First-principles data

Zn2HfTiN4 in Pmc21 by HSE06+D3 -> average volume per atom 11.1 Å^3/atom
monoclinic Li2MgO4Zr in P2/c, No. 13 by r2SCAN+rVV10 -> average volume per atom 10.0 Å^3/atom